Simulation summary

crystal	space group	case	functional	remark	result
*COOH → *CO + *OH on the Si-terminated (111) facet of NiSi2	-	-	RPBE//rev-vdW-DF2	not checked against measurements	surface reaction energy ΔE, each adsorbate in its own cell -0.38 eV
low-density a-InGaZnO4 model with ρ = 5.24 g·cm⁻³	-	O atom (bonded to 1 In, 1 Ga and 1 Zn; 3.22 Å from the defect) at an O vacancy (charge +2; the missing O was bonded to 2 Ga and 1 Zn; nearest metals Ga at 2.3 Å, Ga at 2.8 Å, Zn at 3.4 Å and In at 4.0 Å)	HSE06 on r2SCAN geometries	such values missed their lab check; a learned potential made the glass	¹⁷O NMR quadrupolar coupling parameter C_Q 4.84 MHz
adsorbed H2 on Si-terminated tetragonal MoSi2(112)	-	-	rev-vdW-DF2	this method missed its lab check on binding energies	harmonic-oscillator adsorption free energy at 10 Pa, 200 °C 0.63 eV; harmonic-oscillator adsorption free energy at 10 Pa, 300 °C 0.76 eV; harmonic-oscillator adsorption free energy at 10 Pa, 400 °C 0.89 eV
interstitial C at the coincidence interface of Al-terminated θ-CuAl2(001) with TiN(001)	-	one solute atom per 0.72 nm², matched at 1:4 surface cells, rotated by 0°, TiN strained by 0.3% and 0.3%	r²SCAN	not checked against measurements; an idealized interface, with no sites tried inside the TiN	free surface segregation energy, bulk CuAl2 interstitial site → TiN fracture surface (negative when surface-bound) 1.00 eV
otherwise bare GaN(10-10)	-	reaction N2H4(g) + H* → N2H3* + H2(g) (exchange with a surface group; the molecule's H atom bonds to the surface group's H atom, and the rest of the molecule stays on the surface) at a surface Ga atom, 1.32 nm² cell	r2SCAN+rVV10	not checked against measurements	reactant adsorption energy (negative if bound) -2.20 eV; E_rxn (separated products vs. separated reactants) -1.22 eV; reaction energy excluding product desorption (separated reactants to adsorbed products) -1.37 eV; ΔE_des of the gaseous product 0.16 eV
hydroxylated monoclinic HfO2(-111) surface (2.3 terminal OH/nm², 2.3 bridging OH/nm²)	-	C atom (bonded to 3 H and C; one of 2 alike) of intact adsorbed tricarbonyl(2,3-dimethylbutadiene)ruthenium, coverage 0.76 per nm²	r2SCAN ΔSCF on r2SCAN+rVV10 geometries	its lab check passed, but had no case like this	C 1s core-electron binding energy (CEBE) from the adsorbate-free substrate's vacuum level on a scale anchored to one measured line 290.29 eV
perovskite-type SrTiO3 in which calcium replaces 4 of the strontium atoms in 8 formula units	-	one quasi-random cell, (110) film clamped to the lattice of SrRuO3, space group P1	HSE06 on r2SCAN+rVV10 geometries	not checked against measurements; functionals give different space groups; for one orientation of the dopants	computed band gap 3.61 eV
coherently strained Al0.5Ga0.5N on GaN(0001)	-	interface 2, the N face, (000-1), of GaN against Al0.5Ga0.5N	r²SCAN	the alloy is an ordered stand-in; not checked against measurements	conduction band offset (CBM of Al0.5Ga0.5N less that of GaN) 0.65 eV
the first intermediate in the aqueous cleavage of the Si-N bond of SiF-NH at a corner of the cage Si4(NH)6, whose other corners bear H (a cluster model of silicon nitride) by water	-	3 further explicit waters, in pure water, associative path; at this point: adduct	B3LYP-D4/C-PCM	-	Si–N(leaving group) distance 1.758 Å; Si–O bond distance (new bond) 1.677 Å; ∠(new bond, bond to LG) 121 degrees
clean Ge-terminated Si(001)-(2×1)	-	reaction SiH3CH3(g) → SiH2CH3* + H* (dissociative adsorption) at the two atoms of one dimer (bare Ge and bare Ge), 2.36 nm² cell	HSE06-D3(BJ)//r2SCAN+rVV10	not checked against measurements	reactant adsorption energy (negative if bound) -0.63 eV; ΔE_rxn from the separated reactants to the product -1.77 eV
S substituting for W at the coincidence interface of tetragonal WSi2(110) with Si-terminated 3C-SiC(111)	-	one solute atom per 0.71 nm², matched at 4:9 surface cells, rotated by 0.2°, SiC strained by -1.7% and -2.5%	GGA-PBEsol	the same calculation in r2SCAN missed its lab check; an idealized interface, with no sites tried inside the SiC	change in Griffith work of interfacial separation per solute atom (Rice-Wang, negative if embrittling), solute on the WSi2 fracture surface -1.61 eV
Ge	Fd-3m	Pt on Ge's site at the perfect screw dislocation, Burgers vector 1/2⟨110⟩, line along ⟨110⟩, core structure: glide set, reconstructed with a double period, one defect per 16.1 Å of line	r²SCAN	this method missed its lab check in Si; the clean dislocation would itself be charged	binding energy to the dislocation in charge state 0 (positive = attractive) 1.24 eV
Nb substitutional at the Ti site of freestanding single-layer TiS3	-	-	dielectric-dependent range-separated hybrid r2SCAN	a charge is only barely stable	lowest-energy charge state for a mid-gap Fermi level 0.00 e; most positive stable charge state 1 e; lowest stable charge state -1 e
amorphous Al2O3 with 7.2 OH per nm²	-	reaction EtSH → SEt* + H* (by S-H scission; EtSH = ethanethiol), 1.11 nm² cell	optB88-vdW//r2SCAN+rVV10	not checked against measurements; one patch of a glass that a learned potential made; the slab has a lower form	energy of the adsorbed products relative to the separated reactants -0.28 eV
insertion reaction MoOCl4 + SiH2 → MoO(SiH2Cl)Cl3 in the gas phase	-	-	ωB97X-D3(BJ)	a species has a lower, rearranged form	molar reaction entropy Δ_rS at T = 298 K and p = 1 bar -150.1 J/(mol K); ΔZPE_rxn 18.0 kJ mol⁻¹
the first transition state in the aqueous cleavage of the Ge-O bond of GeCl2(OH)-OGeH3 (a cluster model of GeO2) by HF with H3O⁺	-	3 further explicit waters, etchant at 1 mol/L, its parts already together, associative path; at this point: Ge-F forms and H transfer	ωB97M-V/SMD//B3LYP-D4	-	Ge-O Wiberg bond order (bond to the leaving group) 0.76; IAO partial charge of the central Ge 1.43 e; partial charge on the leaving oxygen from intrinsic atomic orbital analysis -0.88 e; Ge-F WBO (bond being formed) 0.16
W(C2H5)Cl4* → W(C2H4)Cl4* + H* on W(110)	-	-	optB88-vdW//rev-vdW-DF2	this method puts whole depositions too far uphill	surface reaction energy ΔE, each adsorbate in its own cell -0.65 eV
intermediate in the aqueous cleavage of the In-P bond of In(OH)2(H2O)-PH2 (a cluster model of InP) by acid hydrolysis with H3O⁺	-	3 further explicit waters, etchant at 1 mol/L, hydrolysis; at this point: with the bond whole and no new group other than water on the metal	ωB97M-V/SMD//B3LYP-D4	-	In-P Wiberg bond order (bond to the leaving group) 0.57; IAO partial charge of the central In 1.51 e; partial charge on the leaving phosphorus from intrinsic atomic orbital analysis 0.23 e
tungsten mononitride	Pm-3m	Zn interstitial (Zn_i)	optB86b-vdW on r2SCAN geometries	not checked against measurements	heat of solution of Zn from bulk zinc 1.64 eV
Al3Sc	Pm-3m	L12 structure, in tension along [110], other stresses relaxed	r²SCAN	-	shortest Al–Al bond length at peak stress among bonds present in the unstrained crystal 2.82 Å; longest Al–Al bond length at peak stress (bonds as defined in the unstrained crystal) 3.39 Å; minimum Al–Sc distance at maximum stress among atoms that are neighbors in the unstrained crystal 2.82 Å; longest Al-Sc distance at maximum stress among pairs that are neighbours in the undeformed lattice 3.39 Å
lutetium monosilicide	Cmcm	migration of a lattice Lu atom into a neighboring V_Lu site, 3.75 Å jump with fractional vector 0, 0, -1	LAK + a wind-force scattering model	the same calculation in r2SCAN missed its lab check; its sign is often wrong in transition metals	electron-wind coefficient K = Z*_wind ρ for current along the jump (negative for a push along the electron flow) -217 uOhm cm
amorphous SiO2 film with Mo(110) top and bottom electrodes and 1.8 × 10¹⁴ cm⁻² of extra oxygen	-	O atom (bonded to 2 Si at 1.62 to 1.63 Å with an angle of 126°; 4.2 Å into the amorphous SiO2 from the electrode's outer plane) in a stack	LAK ΔSCF on r2SCAN geometries	atoms' shifts narrowly missed their lab check; one small model of the interface; the stack has a lower, rebuilt form; the oxide's binding energies are probably too high	Fermi-level-referenced O 1s binding energy (calibrated with one measured line) 532.52 eV
cobalt disilicide	-	open step edge parallel to [11-2] between (111) terraces, fluorite structure, unreconstructed, terrace ending in a whole Si-Co-Si layer, one layer high, from the vicinal (375) surface with terraces 9.4 Å wide, third lowest-energy edge termination in PBEsol at midway chemical potentials, whose least coordinated atom is Co with 4 neighbours, with 1 fewer Si atom per period than the crystal and its terraces would have, mean over the Si atoms with 6 neighbours within 2.76 Å	GGA-PBEsol	-	outward displacement from the bulk position normal to the vicinal surface -0.15 Å; mean bond-length relaxation (d − d_bulk)/d_bulk -2.4 %
beta-trisilicon tetranitride	-	N self-interstitial (N_i), charge +2, Cs symmetry, local vibrational mode: the only one, mainly a stretch of N-N	r²SCAN	-	change in harmonic vibrational frequency on ¹⁵N labelling of the ¹⁴N atom of the defect -36.0 cm-1; harmonic mode shift Δν on ¹⁵N labelling of one ¹⁴N site 1.17 Å away from the defect N -29.1 cm-1
NiSc	Pm-3m	-	HSE06	not checked against measurements; this method has a lower state, which isn't used	Sharvin conductance per unit area through the (001) plane 0.923 ×10¹⁵ S/m²; Sharvin conductance per unit area through the (110) plane 1.05 ×10¹⁵ S/m²; Sharvin conductance per unit area through the (111) plane 1.11 ×10¹⁵ S/m²; direction-averaged specific Sharvin conductance 1.04 ×10¹⁵ S/m²
ISe8Ta2	I422	r2SCAN structure	HSE06	without dispersion, so weakly bound layers or chains may lie too far apart; this method found a gap on its coarse mesh, which may be false	average carrier speed at the Fermi level 6.42 ×10⁵ m/s
NH3 bound to hydroxylated bixbyite-phase In2O3(111), areal density of bridging OH 3.4/nm²	-	coverage 0.56 per nm², intact	RPA+rSE@PBEsol//r2SCAN+rVV10	not checked against measurements	adsorption energy (negative if bound) -1.04 eV
gas-phase reaction Si(NEt2)4 → SiH(NEt2)3 + EtN=CHMe	-	-	PBE0-D3(BJ)	-	absolute value of the TS imaginary frequency 558 cm-1; R_TS(C-H) for bond breaking 1.427 Å; R_TS(Si-N) for bond breaking 2.281 Å; R_TS(Si-H) for bond formation 1.635 Å
amorphous phase of In-Ga-Zn-O with 1:1:2 cation stoichiometry	-	O atom (bonded to 2 Ga and 1 Zn at 1.80 to 2.07 Å), defect-free, quenched sample 2	r2SCAN with semicore states	such values missed their lab check; a learned potential made the glass	¹⁷O NMR quadrupolar coupling parameter C_Q 4.64 MHz
the gas-phase dissociation Ti(CF3)Cl3⁻ → TiCl3⁻ + CF3	-	-	ωB97M-V//ωB97X-D3(BJ)	not checked against measurements	energy of dissociation at 0 K 3.01 eV
gaseous FeH(CO)4	-	name: tetracarbonylhydridoiron	ωB97M-V//ωB97X-D3(BJ)	not checked against measurements; the double hybrid and the other functionals disagree	EA_v 1.55 eV; EA (adiabatic) 2.22 eV; vertical detachment energy (VDE) of the anion 2.96 eV
4H-SiC	P63mc	interstitial Si, net spin 0 μB at charge +4 and 1 μB at charge +3, in a metastable form at charge +3	r²SCAN	one charge is never the lowest (negative U); an unsure charge correction	ΔQ (+4/+3) 0.65 amu^½ Å; largest atomic displacement between the +4 and +3 charge states 0.05 Å